Calculated properties

## BrCl3N4Zr4, 2D form
HSE03 results
remark: doubtful
ionization potential: 7.1 eV